At the PBEsol+DMFT level, CuAgAlFeS<sub>4</sub> (I-4) (1 + 1 superlattice) (remark: not the ground state) shows a largest lasting moment of a d shell in the paramagnet of 3.237 μB and a largest instantaneous moment of a d shell of 3.341 μB. According to PBEsol+DMFT, Ti4Cu3Ni3 (Cmmm) (1 + 1 superlattice) has a largest lasting moment of a d shell in the paramagnet of 0.221 μB, a largest instantaneous moment of a d shell of 1.652 μB and a mass enhancement of the quasiparticles of 1.299. According to PBEsol+DMFT, IrRh2Ga3 (P4/mmm) has a largest lasting moment of a d shell in the paramagnet of 0.040 μB, a largest instantaneous moment of a d shell of 1.166 μB and a mass enhancement of the quasiparticles of 1.072. According to PBEsol+DMFT, lanthanum zirconium titanium germanide (La<sub>2</sub>ZrTiGe<sub>2</sub>) (P-4m2) has a largest lasting moment of a d shell in the paramagnet of 0.463 μB, a largest instantaneous moment of a d shell of 1.675 μB and a mass enhancement of the quasiparticles of 1.143. According to PBEsol+DMFT, zirconium titanium gallium carbide (ZrTiGaC) (Pm) (1 + 1 superlattice) has a largest lasting moment of a d shell in the paramagnet of 0.075 μB, a largest instantaneous moment of a d shell of 1.546 μB and a mass enhancement of the quasiparticles of 1.052. According to PBEsol+DMFT, Co2Ni3Pt3Al4 (Pm) (1 + 1 superlattice) has a largest lasting moment of a d shell in the paramagnet of 0.552 μB, a largest instantaneous moment of a d shell of 1.518 μB and a mass enhancement of the quasiparticles of 1.615. At the PBEsol+DMFT level, NdCo2Cd (Pmma) shows a largest lasting moment of a d shell in the paramagnet of 0.727 μB and a largest instantaneous moment of a d shell of 1.557 μB. According to PBEsol+DMFT, the Ta-Ru compound Ta<sub>5</sub>Ru (Cmmm) has a largest lasting moment of a d shell in the paramagnet of 0.031 μB, a largest instantaneous moment of a d shell of 1.524 μB and a mass enhancement of the quasiparticles of 1.013. At the PBEsol+DMFT level, the Ag-Cu-Ni-In compound Ag<sub>2</sub>CuNiIn<sub>4</sub> (P-6m2) (1 + 1 superlattice) shows a largest lasting moment of a d shell in the paramagnet of 0.110 μB, a largest instantaneous moment of a d shell of 0.980 μB and a mass enhancement of the quasiparticles of 1.203. According to PBEsol+DMFT, Zr<sub>2</sub>Mn<sub>2</sub>Co<sub>2</sub>SnPb (Pmn2<sub>1</sub>) (2 + 2 superlattice) (remark: doubtful: the result may owe much to the strain of another method's geometry) has a largest lasting moment of a d shell in the paramagnet of 3.003 μB and a largest instantaneous moment of a d shell of 3.239 μB. According to PBEsol+DMFT, Ir3Rh3Sn2 (R-3m) (1 + 1 superlattice) has a largest lasting moment of a d shell in the paramagnet of 0.073 μB, a largest instantaneous moment of a d shell of 1.226 μB and a mass enhancement of the quasiparticles of 1.065. At the PBEsol+DMFT level, barium strontium copper oxide (BaSrCuO<sub>3</sub>) (Pmmn) (2 + 2 superlattice) shows a largest lasting moment of a d shell in the paramagnet of 0.286 μB, a largest instantaneous moment of a d shell of 0.901 μB and a mass enhancement of the quasiparticles of 1.649. At the PBEsol+DMFT level, LuScMn<sub>2</sub>Ru<sub>2</sub>Si<sub>4</sub> (C222) shows a largest lasting moment of a d shell in the paramagnet of 2.560 μB and a largest instantaneous moment of a d shell of 2.944 μB. At the PBEsol+DMFT level, TiO (P-62m) shows a largest lasting moment of a d shell in the paramagnet of 0.016 μB, a largest instantaneous moment of a d shell of 1.475 μB and a mass enhancement of the quasiparticles of 1.220. At the PBEsol+DMFT level, the Fe-Co-Al-Ga compound Fe<sub>2</sub>CoAl<sub>2</sub>Ga<sub>2</sub> (Fmmm) (1 + 1 superlattice) shows a largest lasting moment of a d shell in the paramagnet of 0.282 μB, a largest instantaneous moment of a d shell of 1.686 μB and a mass enhancement of the quasiparticles of 1.420. According to PBEsol+DMFT, the Cr-Ir compound CrIr (Pmma) has a largest lasting moment of a d shell in the paramagnet of 0.310 μB, a largest instantaneous moment of a d shell of 2.040 μB and a mass enhancement of the quasiparticles of 1.281. According to PBEsol+DMFT, manganese vanadium silicide (Mn<sub>2</sub>VSi) (F-43m) has a largest lasting moment of a d shell in the paramagnet of 1.599 μB, a largest instantaneous moment of a d shell of 2.384 μB and a mass enhancement of the quasiparticles of 2.822. At the PBEsol+DMFT level, Ti<sub>2</sub>Co<sub>2</sub>Ni<sub>2</sub>GaAl (P-4m2) shows a largest lasting moment of a d shell in the paramagnet of 0.386 μB, a largest instantaneous moment of a d shell of 1.590 μB and a mass enhancement of the quasiparticles of 1.520. According to PBEsol+DMFT, the W-Ni compound WNi<sub>2</sub> (Cmcm) has a largest lasting moment of a d shell in the paramagnet of 0.064 μB, a largest instantaneous moment of a d shell of 1.057 μB and a mass enhancement of the quasiparticles of 1.224. According to PBEsol+DMFT, Mo (Im-3m) has a largest lasting moment of a d shell in the paramagnet of 0.061 μB, a largest instantaneous moment of a d shell of 1.750 μB and a mass enhancement of the quasiparticles of 1.101. According to PBEsol+DMFT, manganese iron germanide (Mn<sub>3</sub>Fe<sub>3</sub>Ge<sub>2</sub>) (Pmmn) (2 + 2 superlattice) has a largest lasting moment of a d shell in the paramagnet of 2.522 μB and a largest instantaneous moment of a d shell of 2.906 μB. According to PBEsol+DMFT, CoRuNiAl (P4/nmm) (1 + 1 superlattice) has a largest lasting moment of a d shell in the paramagnet of 0.542 μB, a largest instantaneous moment of a d shell of 1.502 μB and a mass enhancement of the quasiparticles of 1.749. At the PBEsol+DMFT level, the Os-Mn-Co-Sn compound Os<sub>2</sub>MnCoSn<sub>8</sub> (P422) (1 + 1 superlattice) shows a largest lasting moment of a d shell in the paramagnet of 2.985 μB and a largest instantaneous moment of a d shell of 3.236 μB. At the PBEsol+DMFT level, gamma-molybdenum monocarbide (P-6m2) shows a largest lasting moment of a d shell in the paramagnet of 0.051 μB, a largest instantaneous moment of a d shell of 1.704 μB and a mass enhancement of the quasiparticles of 1.061. According to PBEsol+DMFT, Zr6PtPd (Pm-3) has a largest lasting moment of a d shell in the paramagnet of 0.015 μB, a largest instantaneous moment of a d shell of 0.839 μB and a mass enhancement of the quasiparticles of 1.002. According to PBEsol+DMFT, 1T-VTe2 (P-3m1) has a largest lasting moment of a d shell in the paramagnet of 1.092 μB, a largest instantaneous moment of a d shell of 2.158 μB and a mass enhancement of the quasiparticles of 2.056. At the PBEsol+DMFT level, zirconium titanium sulfide (ZrTiS<sub>2</sub>) (Pmma) (1 + 1 superlattice) shows a largest lasting moment of a d shell in the paramagnet of 0.218 μB, a largest instantaneous moment of a d shell of 1.628 μB and a mass enhancement of the quasiparticles of 1.187. At the PBEsol+DMFT level, C11b molybdenum digermanide shows a largest lasting moment of a d shell in the paramagnet of 0.032 μB, a largest instantaneous moment of a d shell of 1.712 μB and a mass enhancement of the quasiparticles of 1.069. According to PBEsol+DMFT, the Ta-V compound Ta<sub>2</sub>V (P4/mmm) has a largest lasting moment of a d shell in the paramagnet of 0.505 μB, a largest instantaneous moment of a d shell of 1.915 μB and a mass enhancement of the quasiparticles of 1.232. According to PBEsol+DMFT, La<sub>2</sub>PdPtGa<sub>2</sub>N<sub>2</sub> (P-4m2) (1 + 1 superlattice) has a largest lasting moment of a d shell in the paramagnet of 0.016 μB, a largest instantaneous moment of a d shell of 0.750 μB and a mass enhancement of the quasiparticles of 1.004. According to PBEsol+DMFT, the Cr-Ru-Zn compound CrRu<sub>2</sub>Zn<sub>2</sub> (I4/mmm) has a largest lasting moment of a d shell in the paramagnet of 0.546 μB, a largest instantaneous moment of a d shell of 2.053 μB and a mass enhancement of the quasiparticles of 1.375. At the PBEsol+DMFT level, cadmium titanium carbide (CdTi<sub>2</sub>C) (R-3m) shows a largest lasting moment of a d shell in the paramagnet of 0.076 μB, a largest instantaneous moment of a d shell of 1.579 μB and a mass enhancement of the quasiparticles of 1.103.